SnHfSiGeO$_7$ (space group P1), -2.4% uniaxial strain along [001] by sX-LDA -> calculated smallest direct gap 3.855 eV
titanium nitride bromide (space group R$\bar{3}$m), -1% uniaxial strain along [11-20] by r2SCAN+rVV10 -> calculated smallest direct gap 1.450 eV
InGa2P3 (space group I-4m2), at 4 GPa by GAM -> calculated smallest direct gap 1.827 eV
β-beryllium oxide, -2% biaxial strain in the (110) plane by evGW@r2SCAN -> calculated smallest direct gap 11.30 eV [expt.: unstrained BeO (P63mc): band gap 10.6 eV]
2H-WSe2 (space group P63/mmc) by HSEsol -> calculated smallest direct gap 1.922 eV [expt.: smallest direct gap 1.73 eV (2H)]
ZnSiN2 (space group I-42d), +2% biaxial strain in the (110) plane, other dimensions held by DFT-HSE06 -> calculated smallest direct gap 4.617 eV, energy relative to the unstrained cell 12.91 meV/atom, mean in-plane stress, positive in tension 9.677 GPa
Ba2Ag5LaSe5S (space group Cm), -1% biaxial strain in the (010) plane by TASK -> calculated smallest direct gap 2.335 eV
Au2HgSiS3Se (space group Cm) by GW (G0W0 from PBE) -> calculated smallest direct gap 1.523 eV
BeZnTe2 (space group P-4m2) by DSH -> calculated smallest direct gap 2.981 eV
ordered Cs$_{1.5}$Rb$_{0.5}$N$_3$Br (space group P4) by DFT-HSE06 -> calculated smallest direct gap 5.242 eV
Cs3TaO2S2 (space group Imm2), at 2 GPa by DFT-HSE06 -> calculated smallest direct gap 4.442 eV
beta-oxalic acid (C$_2$H$_2$O$_4$), at 2 GPa by DD-PBE0 -> calculated smallest direct gap 7.295 eV
CsO$_4$I (space group F$\bar{4}$3m) by DFT-HSE06 -> calculated smallest direct gap 4.771 eV
ordered Cs$_{0.25}$Rb$_{0.5}$K$_{0.25}$H (space group Cmmm) by BEEF-vdW -> calculated smallest direct gap 2.854 eV
K$_3$AlP$_2$ (space group Ibam), +2.4% biaxial strain in the (001) plane, other dimensions held by vdW-DF-cx -> calculated smallest direct gap 0.869 eV
Tl$_2$ZrF$_6$ (space group P$\bar{3}$m1), at 5 GPa by TPSSh -> calculated smallest direct gap 5.747 eV
ordered Ge$_{0.5}$Si$_{2.5}$N$_4$ (space group F$\bar{4}$3m), +0.8% uniaxial strain along [111] by RS-DDH -> calculated smallest direct gap 5.145 eV
Pb$_2$HgO$_2$I$_2$ (space group C2/m) by DFT (LDA) -> calculated smallest direct gap 1.872 eV
FrInO$_2$ (space group I$\bar{4}$2d), -1% uniaxial strain along [100] by r2SCAN+D3(BJ)-ATM -> calculated smallest direct gap 2.268 eV
BeHgCdSe$_3$ (space group Imm2) by DFT-HSE06 -> calculated smallest direct gap 1.325 eV, hole mass (harmonic mean over directions) 0.259 m_e
nitrogen dioxide (space group Im$\bar{3}$), at 3 GPa by GLLB-SC -> calculated smallest direct gap 4.526 eV
BeCdHgS3 (space group Cm) by PBEsol+D3 -> calculated smallest direct gap 0.991 eV
2H-tungsten ditelluride by DFT-HSE06 -> calculated smallest direct gap 1.337 eV
In$_3$Al$_3$P$_5$Sb (space group P3m1) by HSE03 (remark: doubtful: the gap is so narrow that the bands may be crossed or inverted) -> calculated smallest direct gap 0.156 eV